[r2SCAN+rVV10//rev-vdW-DF2] adsorbed CH₃CH₂CH₃ on Si-terminated tetragonal MoSi₂(112) (remark: the same calculation in rev-vdW-DF2 missed its lab check on binding energies): ΔG_ads (harmonic approximation, 200 °C, 10 Pa) = 0.75 eV, ΔG_ads (harmonic approximation, 300 °C, 10 Pa) = 0.96 eV, ΔG_ads (harmonic approximation, 400 °C, 10 Pa) = 1.16 eV
[rev-vdW-DF2] PH₃(ads) on Al-terminated CuAl₂(001), θ phase (remark: this method missed its lab check on binding energies): ΔG_ads (harmonic approximation, 200 °C, 10 Pa) = 0.58 eV, ΔG_ads (harmonic approximation, 300 °C, 10 Pa) = 0.79 eV, ΔG_ads (harmonic approximation, 400 °C, 10 Pa) = 1.00 eV
[rev-vdW-DF2] adsorbed NH₃ on W(110) (remark: this method missed its lab check on binding energies): ΔG_ads (harmonic approximation, 200 °C, 10 Pa) = -0.07 eV, ΔG_ads (harmonic approximation, 300 °C, 10 Pa) = 0.14 eV, ΔG_ads (harmonic approximation, 400 °C, 10 Pa) = 0.36 eV
[rev-vdW-DF2] HBr adsorbed on Si-terminated ZrSi2(021) (axes c < a < b) (remark: this method missed its lab check on binding energies; some starts fell apart, so it may be short-lived): ΔG_ads (harmonic approximation, 200 °C, 10 Pa) = 0.73 eV, ΔG_ads (harmonic approximation, 300 °C, 10 Pa) = 0.94 eV, ΔG_ads (harmonic approximation, 400 °C, 10 Pa) = 1.15 eV
[r2SCAN+rVV10//rev-vdW-DF2] I atom adsorbed on the Si-terminated CoSi₂(111) surface (remark: the same calculation in rev-vdW-DF2 missed its lab check on binding energies): ΔG_ads (harmonic approximation, 200 °C, 10 Pa) = -1.66 eV, ΔG_ads (harmonic approximation, 300 °C, 10 Pa) = -1.45 eV, ΔG_ads (harmonic approximation, 400 °C, 10 Pa) = -1.25 eV
[optB88-vdW//rev-vdW-DF2] TaI₅(ads) on Al₃Ta(110) with Al termination (remark: the same calculation in rev-vdW-DF2 missed its lab check on binding energies; some starts fell apart, so it may be short-lived): ΔG_ads (harmonic approximation, 200 °C, 10 Pa) = -1.24 eV, ΔG_ads (harmonic approximation, 300 °C, 10 Pa) = -0.96 eV, ΔG_ads (harmonic approximation, 400 °C, 10 Pa) = -0.68 eV
[r2SCAN+rVV10//rev-vdW-DF2] adsorbed CH₄ on Ru(10-11) (remark: the same calculation in rev-vdW-DF2 missed its lab check on binding energies): ΔG_ads (harmonic approximation, 200 °C, 10 Pa) = 0.58 eV, ΔG_ads (harmonic approximation, 300 °C, 10 Pa) = 0.75 eV, ΔG_ads (harmonic approximation, 400 °C, 10 Pa) = 0.91 eV
[optB88-vdW//rev-vdW-DF2] Al/Sc-terminated Al₃Sc(111) with adsorbed Al(CH₃)Cl₂ (remark: the same calculation in rev-vdW-DF2 missed its lab check on binding energies): ΔG_ads (harmonic approximation, 200 °C, 10 Pa) = -0.46 eV, ΔG_ads (harmonic approximation, 300 °C, 10 Pa) = -0.21 eV, ΔG_ads (harmonic approximation, 400 °C, 10 Pa) = 0.04 eV
[optB88-vdW//rev-vdW-DF2] cyclo-CH₂CH₂CH₂CH₂CH₂ adsorbed on Cu(111) (remark: the same calculation in rev-vdW-DF2 missed its lab check on binding energies): ΔG_ads (harmonic approximation, 200 °C, 10 Pa) = 0.57 eV, ΔG_ads (harmonic approximation, 300 °C, 10 Pa) = 0.79 eV, ΔG_ads (harmonic approximation, 400 °C, 10 Pa) = 1.02 eV
[r2SCAN+rVV10//rev-vdW-DF2] chd adsorbed on Si-terminated C54-TiSi2(111), chd: 1,3-cyclohexadiene (remark: the same calculation in rev-vdW-DF2 missed its lab check on binding energies): ΔG_ads (harmonic approximation, 200 °C, 10 Pa) = 0.50 eV, ΔG_ads (harmonic approximation, 300 °C, 10 Pa) = 0.79 eV, ΔG_ads (harmonic approximation, 400 °C, 10 Pa) = 1.07 eV
[rev-vdW-DF2] HN(CH3)2 adsorbed on Si-terminated NiSi2(111) (remark: this method missed its lab check on binding energies): ΔG_ads (harmonic approximation, 200 °C, 10 Pa) = 0.15 eV, ΔG_ads (harmonic approximation, 300 °C, 10 Pa) = 0.40 eV, ΔG_ads (harmonic approximation, 400 °C, 10 Pa) = 0.66 eV
[rev-vdW-DF2] Al(N(CH3)2)Cl2 adsorbed on Al/Ir-terminated IrAl(110) (remark: this method missed its lab check on binding energies): ΔG_ads (harmonic approximation, 200 °C, 10 Pa) = -1.12 eV, ΔG_ads (harmonic approximation, 300 °C, 10 Pa) = -0.83 eV, ΔG_ads (harmonic approximation, 400 °C, 10 Pa) = -0.54 eV
[r2SCAN+rVV10//rev-vdW-DF2] Al(CH₃CH(CH₃)O)(CH₃)₂(ads) on gamma-TiAl(110) (Al-terminated) (remark: the same calculation in rev-vdW-DF2 missed its lab check on binding energies; the slab's lower magnetic state isn't used): ΔG_ads (harmonic approximation, 200 °C, 10 Pa) = -0.62 eV, ΔG_ads (harmonic approximation, 300 °C, 10 Pa) = -0.31 eV, ΔG_ads (harmonic approximation, 400 °C, 10 Pa) = 0.00 eV
[optB88-vdW//rev-vdW-DF2] CH3CH2OH adsorbed on Co(0001) (remark: the same calculation in rev-vdW-DF2 missed its lab check on binding energies): ΔG_ads (harmonic approximation, 200 °C, 10 Pa) = 0.50 eV, ΔG_ads (harmonic approximation, 300 °C, 10 Pa) = 0.73 eV, ΔG_ads (harmonic approximation, 400 °C, 10 Pa) = 0.97 eV
[RPBE//rev-vdW-DF2] RhF3 adsorbed on Al/Rh-terminated RhAl(110) (remark: the same calculation in rev-vdW-DF2 missed its lab check on binding energies; some starts fell apart, so it may be short-lived): ΔG_ads (harmonic approximation, 200 °C, 10 Pa) = -2.47 eV, ΔG_ads (harmonic approximation, 300 °C, 10 Pa) = -2.18 eV, ΔG_ads (harmonic approximation, 400 °C, 10 Pa) = -1.90 eV
[optB88-vdW//rev-vdW-DF2] AlBr adsorbed on Al-terminated Al3Ti(110) (remark: the same calculation in rev-vdW-DF2 missed its lab check on binding energies): ΔG_ads (harmonic approximation, 200 °C, 10 Pa) = -0.83 eV, ΔG_ads (harmonic approximation, 300 °C, 10 Pa) = -0.59 eV, ΔG_ads (harmonic approximation, 400 °C, 10 Pa) = -0.35 eV
[optB88-vdW//rev-vdW-DF2] O2 adsorbed on Ru/Si-terminated CsCl-type RuSi(110) (remark: the same calculation in rev-vdW-DF2 missed its lab check on binding energies): ΔG_ads (harmonic approximation, 200 °C, 10 Pa) = -0.44 eV, ΔG_ads (harmonic approximation, 300 °C, 10 Pa) = -0.19 eV, ΔG_ads (harmonic approximation, 400 °C, 10 Pa) = 0.05 eV
[rev-vdW-DF2] CH3CN adsorbed on Co/Si-terminated CoSi(100) (remark: this method missed its lab check on binding energies): ΔG_ads (harmonic approximation, 200 °C, 10 Pa) = -0.09 eV, ΔG_ads (harmonic approximation, 300 °C, 10 Pa) = 0.16 eV, ΔG_ads (harmonic approximation, 400 °C, 10 Pa) = 0.40 eV
[r2SCAN+rVV10//rev-vdW-DF2] c-CH(SiH₃)CHCHCHCH on NiSi(111) with mixed Ni/Si termination (remark: the same calculation in rev-vdW-DF2 missed its lab check on binding energies): ΔG_ads (harmonic approximation, 200 °C, 10 Pa) = -0.62 eV, ΔG_ads (harmonic approximation, 300 °C, 10 Pa) = -0.32 eV, ΔG_ads (harmonic approximation, 400 °C, 10 Pa) = -0.01 eV
[r2SCAN+rVV10//rev-vdW-DF2] CpH adsorbed on Rh(211) (remark: the same calculation in rev-vdW-DF2 missed its lab check on binding energies; the slab's lower magnetic state isn't used): ΔG_ads (harmonic approximation, 200 °C, 10 Pa) = -1.76 eV, ΔG_ads (harmonic approximation, 300 °C, 10 Pa) = -1.49 eV, ΔG_ads (harmonic approximation, 400 °C, 10 Pa) = -1.21 eV
[optB88-vdW//rev-vdW-DF2] adsorbed NO on Mo(110) (remark: the same calculation in rev-vdW-DF2 missed its lab check on binding energies): ΔG_ads (harmonic approximation, 200 °C, 10 Pa) = -2.57 eV, ΔG_ads (harmonic approximation, 300 °C, 10 Pa) = -2.32 eV, ΔG_ads (harmonic approximation, 400 °C, 10 Pa) = -2.07 eV
[optB88-vdW//rev-vdW-DF2] adsorbed CH₂CO on Pt(111) (remark: the same calculation in rev-vdW-DF2 missed its lab check on binding energies): ΔG_ads (harmonic approximation, 200 °C, 10 Pa) = -0.50 eV, ΔG_ads (harmonic approximation, 300 °C, 10 Pa) = -0.24 eV, ΔG_ads (harmonic approximation, 400 °C, 10 Pa) = 0.02 eV
[r2SCAN+rVV10//rev-vdW-DF2] H₂(ads) on the mixed Sc–Si termination of ScSi(010) (unit cell edges c < a < b) (remark: the same calculation in rev-vdW-DF2 missed its lab check on binding energies): ΔG_ads (harmonic approximation, 200 °C, 10 Pa) = 0.65 eV, ΔG_ads (harmonic approximation, 300 °C, 10 Pa) = 0.82 eV, ΔG_ads (harmonic approximation, 400 °C, 10 Pa) = 0.99 eV
[r2SCAN+rVV10//rev-vdW-DF2] adsorbed WF₄ on Si-terminated tetragonal WSi₂(112) (remark: the same calculation in rev-vdW-DF2 missed its lab check on binding energies; some starts fell apart, so it may be short-lived): ΔG_ads (harmonic approximation, 200 °C, 10 Pa) = -1.45 eV, ΔG_ads (harmonic approximation, 300 °C, 10 Pa) = -1.18 eV, ΔG_ads (harmonic approximation, 400 °C, 10 Pa) = -0.92 eV
[optB88-vdW//rev-vdW-DF2] SiCl₄ on MnP-type RhSi(011), Si-terminated, in the b < a < c axis setting (remark: the same calculation in rev-vdW-DF2 missed its lab check on binding energies): ΔG_ads (harmonic approximation, 200 °C, 10 Pa) = 0.62 eV, ΔG_ads (harmonic approximation, 300 °C, 10 Pa) = 0.85 eV, ΔG_ads (harmonic approximation, 400 °C, 10 Pa) = 1.07 eV
[rev-vdW-DF2] RuCl3 adsorbed on Al-terminated RuAl(100) (remark: this method missed its lab check on binding energies; a bond is so stretched that an adsorbate may be little more than its pieces; some starts fell apart, so it may be short-lived): ΔG_ads (harmonic approximation, 200 °C, 10 Pa) = -4.49 eV, ΔG_ads (harmonic approximation, 300 °C, 10 Pa) = -4.20 eV, ΔG_ads (harmonic approximation, 400 °C, 10 Pa) = -3.92 eV
[r2SCAN+rVV10//rev-vdW-DF2] cyclo[CH₂CH₂CH₂CH₂CH₂]/TiSi(210) (Si termination, b < c < a) (remark: the same calculation in rev-vdW-DF2 missed its lab check on binding energies): ΔG_ads (harmonic approximation, 200 °C, 10 Pa) = 0.60 eV, ΔG_ads (harmonic approximation, 300 °C, 10 Pa) = 0.83 eV, ΔG_ads (harmonic approximation, 400 °C, 10 Pa) = 1.07 eV
[r2SCAN+rVV10//rev-vdW-DF2] Ni(CH2CHCH2)Cp adsorbed on Ni-terminated δ-Ni2Si(100) (axes b < a < c) (remark: the same calculation in rev-vdW-DF2 missed its lab check on binding energies): ΔG_ads (harmonic approximation, 200 °C, 10 Pa) = -2.14 eV, ΔG_ads (harmonic approximation, 300 °C, 10 Pa) = -1.84 eV, ΔG_ads (harmonic approximation, 400 °C, 10 Pa) = -1.54 eV
[rev-vdW-DF2] C₂H₆ adsorbed on the Mo/N-terminated (001) surface of β-Mo₂N (remark: this method missed its lab check on binding energies): ΔG_ads (harmonic approximation, 200 °C, 10 Pa) = 0.69 eV, ΔG_ads (harmonic approximation, 300 °C, 10 Pa) = 0.90 eV, ΔG_ads (harmonic approximation, 400 °C, 10 Pa) = 1.10 eV
[r2SCAN+rVV10//rev-vdW-DF2] adsorbed HCN species on the N-terminated (10-11) facet of ε-phase TaN (remark: the same calculation in rev-vdW-DF2 missed its lab check on binding energies): ΔG_ads (harmonic approximation, 200 °C, 10 Pa) = -2.38 eV, ΔG_ads (harmonic approximation, 300 °C, 10 Pa) = -2.11 eV, ΔG_ads (harmonic approximation, 400 °C, 10 Pa) = -1.85 eV
[optB88-vdW//rev-vdW-DF2] HCl(ads) on TaSi₂(10-12) with Si termination (remark: the same calculation in rev-vdW-DF2 missed its lab check on binding energies): ΔG_ads (harmonic approximation, 200 °C, 10 Pa) = 0.68 eV, ΔG_ads (harmonic approximation, 300 °C, 10 Pa) = 0.87 eV, ΔG_ads (harmonic approximation, 400 °C, 10 Pa) = 1.06 eV
[rev-vdW-DF2] SiF₂I₂(ads) on Mo₅Si₃(110) with Si termination (remark: this method missed its lab check on binding energies): ΔG_ads (harmonic approximation, 200 °C, 10 Pa) = 0.72 eV, ΔG_ads (harmonic approximation, 300 °C, 10 Pa) = 0.98 eV, ΔG_ads (harmonic approximation, 400 °C, 10 Pa) = 1.24 eV